Calculations on rubidium indium diselenide in C2/c with r2SCAN yield a density of 4.37 g/cm³, an energy above competing phases of -69 meV/atom and a cohesive energy of 3.18 eV/atom.
With r2SCAN, we obtain for the (001) surface of Mg3Rh2Pd2Bi in P4/nmm a work function of 4.08 eV.
With r2SCAN, we obtain for IrVO4 in Cmmm a density of 8.30 g/cm³, an energy above competing phases of 42 meV/atom, a cohesive energy of 5.62 eV/atom and a states at Fermi level of 0.49 per eV per atom.
Calculations on FePPd (11-21) in P-62m with r2SCAN yield a surface energy of 1.12 J/m2.
In the lab, KTaO3 (Pm-3m) shows a band gap of 3.5 eV (n-type). Calculations on cubic perovskite potassium tantalate with DD-RSH-CAM with spin-orbit coupling yield a theoretical band gap of 4.43 eV.
With r2SCAN, we obtain for Mg₂N₃Nb in P2₁/c a formation energy of -1.23 eV/atom.
Calculations on the (111) surface of Al3SbTe3 in Cm with r2SCAN+rVV10 yield a surface energy of 0.60 J/m2.
Calculations on a neutral missing Ga atom in AgGa₃Mg₆ in P2₁/m (Ga-rich) with r2SCAN yield a formation energy of 0.32 eV.
With HSE06+D3, we obtain for Mg12Ga14Sn2Se21S14 in P-3 a magnetic moment of 0.00 μB/atom.
Calculations on Co₃Lu₂O₇ in Pnnm with r2SCAN yield a formation energy of -2.26 eV/atom.
Calculations on NbO₅V in Pnma with r2SCAN+rVV10 yield a density of 3.82 g/cm³, an energy above competing phases of 28 meV/atom and a cohesive energy of 6.42 eV/atom.
Calculations on SrZn12 in Ima2 with r2SCAN yield a bulk modulus of 72 GPa.
Calculations on ordered Ge₀.₇₅Si₁.₂₅B₅ in P1 with r2SCAN yield a magnetic moment of 0.00 μB/atom.
Calculations on Mg3Te2Se in Cc with r2SCAN+rVV10 yield a density of 3.67 g/cm³, an energy above competing phases of 17 meV/atom and a cohesive energy of 3.34 eV/atom.
With HSE06, we obtain for GeF2 in P212121 a theoretical band gap of 5.19 eV.
With r2SCAN+rVV10, we obtain for Ag₁₅AlS₁₆Se₈Sn₇Tc in P1 a largest atomic moment of 3.05 μB, a magnetisation of 0.00 T and a lead of parallel spins over the best other order of -4 meV per magnetic atom.